{"formula": "SSnTe", "sg": "P21/m", "xc": "LAK", "remark": "doubtful: it includes the strain energy of another functional's geometry", "E − E(P2/m) [meV per atom]": 13.50}